First-principles data

Calculations on a Zn atom (bonded to 4 O; 2.57 Å from the defect) at interstitial H (charge -1; as a hydroxyl; nearest metals Zn at 2.4 Å, Zn at 2.5 Å, Zn at 2.6 Å, In at 3.3 Å and Ga at 3.4 Å) in a-InGaZnO$_4$ (low density, 5.53 g/cc) with HSE06 on r2SCAN geometries (remark: such values missed their lab check; a learned potential made the glass; it may ionize in a larger cell; metals trap two of the electrons, and in HSE06 such forms are almost never as stable as charge +1; includes a lasting rearrangement of the glass) yield a zinc-67 quadrupolar coupling C_Q of -24.0 MHz.
With r2SCAN+rVV10, we obtain for (1,3-cyclohexadiene)(p-cymene)ruthenium adsorbed on methylated amorphous SiO2 (a model of SiOCH), with 2.8 Si-CH3 and 1.4 OH per nm² (1.45 nm² cell) (remark: not checked against measurements; one patch of a glass that a learned potential made; the slab may have a lower form) a molecular adsorption energy (negative if bound) of -0.93 eV.
Calculations on a Si atom (bonded to 2 N and 2 C) of intact adsorbed SiMe2(NMe2)2 on bare Ru(0001) surface (θ = 0.99 nm⁻²) with RPBE ΔSCF on r2SCAN+rVV10 geometries (remark: its lab check passed, but had no case like this; the hole is probably overscreened in this small cell) yield a Si 2p3/2 core-level binding energy (CLBE, Fermi-level reference, aligned to one measured peak) of 101.87 eV.
With r2SCAN+rVV10, we obtain for a Si atom (bonded to 3 H and N, and to O of the surface) of intact adsorbed SiH3(NiPr2) on hydroxylated monoclinic HfO2(-111), with 2.3 terminal OH and 2.3 bridging OH per nm² (coverage 0.76 per nm²) a distance from Si to its nearest bonded H neighbour of 1.47 Å, a maximum bond distance r$_{max}$(Si–H) of 1.71 Å, a bond distance R(Si–N) of 1.76 Å, a Si(adsorbate)-O(surface) bond distance of 1.72 Å and a height z (z = 0 at the top heavy atom of the adsorbate-free surface) of 0.5 Å.